First-principles data

CaLaIr2 [Fm-3m] was studied in hybrid DFT (HSE06) (remark: doubtful: the cell is unstable against strain in DFT), where its elastic constant C11 equals 91.53 GPa, its elastic constant C12 equals 107.0 GPa and its elastic constant C44 equals 44.75 GPa. Within PET-OMat-S (machine-learned potential), Cu3SbS2Te2 [Cmm2, orthorhombic] (constrained to the Cu3VS2Te2 lattice) is found to have a frequency of the lowest Γ-point optical mode (negative values denote imaginary frequencies) of -25.47 cm⁻¹.